DFT results

formula & symmetry & case & theory & remark & result & expt. \\
\hline
Ca2MgMoO6 & P21/c & - & r2SCAN+U & - & density ρ 4.28 g/cc; E_compound − E_competing phases 0 meV atom⁻¹ & - \\
Nb3VO5 & P21/m & - & r2SCAN+U & - & density ρ 6.88 g/cc; E_compound − E_competing phases 231 meV atom⁻¹; density of states at the Fermi energy 0.17 per eV per atom & - \\
Ti3ON & Imm2 & - & r²SCAN & - & density ρ 5.15 g/cc; E_compound − E_competing phases 56 meV atom⁻¹; cohesive energy (E_coh) 6.28 eV per atom; density of states at the Fermi energy 0.68 per eV per atom & - \\
Ga3AsS3 & Cm & temperature: 300 & r2SCAN+rVV10 & - & r2SCAN-BTE phonon thermal conductivity at 300 K, maximised over all directions 14.08 W/m-K; isotropic average of the lattice thermal conductivity tensor at 300 K without isotopic disorder (phonon Boltzmann equation, r2SCAN meta-GGA) 13.15 W/m-K; four-phonon contribution to the total scattering rate of heat-carrying phonons at 300 K (BTE, r2SCAN) 5.5 %; Λ_50 at 300 K (phonon BTE, r2SCAN) 111.8 nm; r2SCAN-BTE κ_l ∥ a at 300 K 12.65 W/m-K; component of the lattice thermal conductivity tensor along b at 300 K (DFT-r2SCAN, BTE) 12.16 W/m-K & - \\
Nb6RhAl(111) surface & Pm-3 & - & r²SCAN & - & vacuum work function 3.87 eV & - \\
V6GeAs & Pm-3 & - & r2SCAN+rVV10 & - & average volume per atom 13.1 A^3/atom & - \\
ordered MoTe1.5Se0.5 & P63/mmc & temperature: 900, bands: hse06, carriers: electrons, doping: 19 & strained cells' stresses (r2SCAN+rVV10) & - & longitudinal elastic stiffness given to AMSET 80 GPa & - \\
GeSi2O6 & P32 & - & HSE06 & - & computed E_g 6.57 eV & - \\
B1 BaO & - & - & r²SCAN & - & formation energy from the elements -2.77 eV per atom & formation enthalpy = -553.5 kJ/mol (NaCl type, 298 K) \\
NaAlBiSb3 & Pnma & temperature: 600, bands: hse06, carriers: electrons, doping: 19 & r2SCAN's bands fitted to HSE06's (with spin-orbit coupling) & - & energy gap E_g of the band structure used, at the HSE06+SOC level 0.25 eV & - \\
KFeOS & Cmcm & - & r²SCAN & - & computed E_g 1.72 eV & - \\
CaScB3O7 & Cmm2 & - & r²SCAN & - & computed E_g 4.97 eV & - \\
CsNbO2F2 & Amm2 & (100) surface & r²SCAN & may be polar & surface formation energy 1.34 J m-2 & - \\
BaPd2P2 & I4/mmm & - & r²SCAN & - & magnetization M 0.00 μB/atom & - \\
Ag2CuTaSe4 & P-42m & - & r2SCAN+rVV10 & - & bulk modulus B_0 28 GPa & - \\
HfCl & P4/nmm & - & r2SCAN+D4 & - & largest principal plasma frequency 4.15 eV; resistivity–mean free path product 17.5 10⁻¹⁶ Ω m²; resistivity–mean free path product along the most favorable axis 11.9 10⁻¹⁶ Ω m²; worst-axis ρλ product 342.4 10⁻¹⁶ Ω m² & - \\